DFT results

According to BLYP, a (110) slab of half-Heusler MnPtSb (4.4 Å film) has a N(E) within ~0.2 eV of EF of 0.695 states/eV per atom, a spin polarisation near the Fermi level of 57.77 % and a maximum spin magnetic moment on a single atom of 3.903 μ_B.

According to DFT (LDA), AlMg4Sb [R-3m] has a N(E) within ~0.2 eV of EF of 0.190 states/eV per atom.